DFT results

According to r2SCAN+D4, LiGaSeS (I212121) has a Γ-point frequency of the computational cell's topmost phonon branch of 375.7 cm^-1 and an enthalpy of mixing ΔH_mix from the I4̄2d end members LiGaS₂ and LiGaSe₂ of 4.792 meV/atom.
According to MACE-MPA-0+D3(BJ) (machine-learned potential), YAlO₃ (Pnma) has a Γ-point frequency of the computational cell's topmost phonon branch of 731.9 cm^-1.